DFT results

| Crystal | Symmetry | Theory | Remark | Result |
|---|---|---|---|---|
| ordered BeTe₀.₅Se₀.₅ | R3m, no. 160 | HSE06+D3 | - | ΔE_f -0.64 eV per atom |
| GdBi₁₅O₁₆(SO₃)₈ | P1, no. 1 | r2SCAN | the magnetic order is undecided | net magnetic moment μ 0.11 μB per atom |